First-principles data

r²SCAN run on RhK5O4 (space group Pmmn) finished: minimum Rh–O interatomic distance = 1.91 angstrom, minimum K–O interatomic distance = 2.63 angstrom
r²SCAN run on AuRhNiHf (space group Pmmm) finished: minimum Hf–Rh interatomic distance = 2.70 angstrom, minimum Ni–Au interatomic distance = 2.70 angstrom
r2SCAN+rVV10 run on C15H13BrO5S (space group P-1) finished: minimum C–H interatomic distance = 1.08 angstrom, minimum C–O interatomic distance = 1.22 angstrom, shortest C–C distance = 1.38 angstrom, minimum O–S interatomic distance = 1.43 angstrom, minimum C–Br interatomic distance = 1.89 angstrom
r2SCAN+rVV10 run on U2LiRb2S6 (space group C2/m) finished: minimum U–S interatomic distance = 2.65 angstrom, minimum Li–S interatomic distance = 2.74 angstrom, minimum Rb–S interatomic distance = 3.30 angstrom
r2SCAN+U run on RbCaCrO4 (space group P21/m) finished: minimum Cr–O interatomic distance = 1.69 angstrom, minimum Ca–O interatomic distance = 2.35 angstrom, minimum Rb–O interatomic distance = 2.82 angstrom
r2SCAN+rVV10 run on MnLu2Se4 (space group Fd-3m) finished: minimum Mn–Se interatomic distance = 2.54 angstrom, minimum Lu–Se interatomic distance = 2.79 angstrom
r2SCAN+U run on Mo3Co2Cs2O12 (space group P212121) finished: minimum Mo–O interatomic distance = 1.76 angstrom, minimum Co–O interatomic distance = 2.07 angstrom, minimum Cs–O interatomic distance = 3.12 angstrom
r2SCAN+rVV10 run on La6GeP2Se3 (space group C2/m) finished: minimum La–P interatomic distance = 2.97 angstrom, minimum La–Ge interatomic distance = 3.01 angstrom, minimum La–Se interatomic distance = 3.09 angstrom